| compound | method | remark | d(Si_ads–Hf_surf), shortest [Å] | d(Br_ads–Hf_surf), shortest [Å] | Cl–Si bond distance in the adsorbate [Å] | Si–Br bond distance in the adsorbate [Å] |
|---|---|---|---|---|---|---|
| SiBr2Cl on Si-terminated HfSi(210) (b < c < a setting) | rev-vdW-DF2 | some starts fell apart, so it may be short-lived | 2.63 | 2.76 | 2.10 | 2.50 |